Computed values

1. (001) BrHIn surface (C2/m), d_slab = 13.4 Å: HSE03 calculated lowest direct bandgap 2.873 eV
2. Ga3Mn2Ti, (100) film, t_film ≈ 8 Å, surface ∥ parent {110}_tet: SOGGA (remark: doubtful) E_vac − EF 4.3 eV